{"compound": "Nb6MnMg", "space_group": "Pm-3, #200", "system": "with the lattice vectors of Nb6MnAl", "method": "rMS-RPBEl", "remark": "doubtful", "DOS near EF (about ±0.2 eV) [states/eV per atom]": 0.614}
{"compound": "Si7C", "space_group": "Pm, #6", "system": "at 7.5 GPa", "method": "GGA-PBEsol", "DOS near EF (about ±0.2 eV) [states/eV per atom]": 0.122}